Simulation summary

[r²SCAN] Au1 Nb4 Ta1 [P2/m]: ω_p = 4.95 eV, RMS Fermi velocity = 4.11 ×10⁵ m/s, interconnect figure of merit ρλ = 9.20 ×10⁻¹⁶ Ω m², lowest Drude plasma frequency = 4.27 eV, largest principal value of ω_p = 5.78 eV, product of resistivity and electron mean free path along the most favourable axis = 7.05 ×10⁻¹⁶ Ω m²
[r2SCAN+rVV10] Bi1 La4 Te7 [P4̄m2]: La 5d partial density of states at the Fermi level per eV per La atom = 0.10, La 4f partial density of states at the Fermi level per eV per La atom = 0.041, Bi 6s partial density of states at the Fermi level per eV per Bi atom = 0.016, Bi 6p partial density of states at the Fermi level per eV per Bi atom = 0.43, Te 5s partial density of states at the Fermi level per eV per Te atom = 0.011, Te 5p partial density of states at the Fermi level per eV per Te atom = 0.13
[r²SCAN] ScNiAl2 [Cmcm]: C_abs/V of a small sphere in water (400–700 nm) = 18 μm²/μm³, C_abs/V of a small sphere in water (700–1350 nm) = 4.6 μm²/μm³
[HSE06] MgHgSe2 [P21/m]: calculated minimum direct band gap = 1.36 eV, calculated E_gap with SO coupling = 1.33 eV, calculated spin-orbit-corrected direct band-gap energy = 1.33 eV
[r2SCAN+rVV10] Hf2 K2 S5 [C2/c]: conduction-band effective mass = 1.40 mₑ
[r²SCAN] Ga1 In2 Mg1 [P4/mmm]: interband ε_2 at 3 eV = 5.9, interband ε_2 at 5 eV = 1.2
[r²SCAN] O4 Pb1 Rb1 Sb1 [P2₁/m]: conduction-band effective mass = 0.97 mₑ
[r²SCAN] Ge1 La5 Zn4 [P4/mmm]: mean Bader basin volume V_Bader of La = 25.4 Å³, mean Bader basin volume V_Bader of Zn = 27.7 Å³, mean Bader basin volume V_Bader of Ge = 28.6 Å³